formula & symmetry & case & observed & theory & result \\
\hline
Zn4SCl6 & F-43m & - & - & r2SCAN+rVV10 & net magnetic moment 0.00 μB per atom \\
Li$_6$IrPb & P4/mmm, No. 123 & element: Li & - & PET-MAD, harmonic (on a structure that the potential relaxed and DFT didn't) & lowest optical phonon at Γ (negative if imaginary) by a learned potential 68 cm⁻¹; highest phonon at Γ without the LO shift by a learned potential 424 cm⁻¹; lowest phonon among the waves that double the cell (negative if imaginary) by a learned potential -32 cm⁻¹; most imaginary phonon (negative, or 0 if there is none) by a learned potential -32 cm⁻¹; top of the phonon spectrum by a learned potential 472 cm⁻¹ \\
Ba$_2$Pt$_2$S & R$\bar{3}$m, No. 166 & - & - & HSE06 & theoretical least direct gap 1.52 eV; density 8.12 g/cm³ \\
Sr$_6$PdCd$_2$ & P$\bar{6}$2m, No. 189 & - & - & r2SCAN & width of the hyperbolic range of photon energy 0.00 eV; chroma C* 13; lightness L* 85; redness a* -2; yellowness b* 13; least plasma energy over polarisations 2.45 eV \\
LaRu$_2$P$_2$ & I4/mmm, No. 139 & - & - & phonons alone in r2SCAN, at 300 K & mean free path of electrons at 300 K in r2SCAN 3.3 nm \\
Ba$_3$SrSn$_3$Si & Pmm2, No. 25 & - & - & PBEsol & density 5.21 g/cm³; states at Fermi level 0.37 per eV per atom \\
ZrAsBr & Pmmn, No. 59 & - & - & HSE06 & theoretical band gap 0.52 eV \\
B19 AuCd & - & - & AuCd (trigonal, P31m): density = 14.02 g/cm³ (298 K, X-ray density, X-ray diffraction) & LDA & density 14.61 g/cm³; states at Fermi level 0.28 per eV per atom \\